Compound  Case  Theory  Remark  Molecular desorption activation energy from the local Arrhenius slope at 250 °C [eV]  log10 of the rate constant for non-dissociative desorption in s⁻¹ at 150 °C  log10 of the rate constant for non-dissociative desorption in s⁻¹ at 250 °C  log10 of the rate constant for non-dissociative desorption in s⁻¹ at 350 °C
a-SiO₂ with an OH site density of 4.1 sites/nm²  methoxo(methyl)bis(methylcyclopentadienyl)hafnium adsorbed on a full inhibitor layer of (dimethylamino)trimethylsilane (bound by SiMe3(NMe2) + H* → SiC3H9* + C2H7N; 2.8 per nm²), less one molecule per cell,, 1.45 nm² cell  transition-state theory on ωB97M-V//r2SCAN+rVV10  not checked against measurements; one patch of a glass that a learned potential made; the slab has a lower form; with estimated vibrations  1.02  6.6  8.9  10.5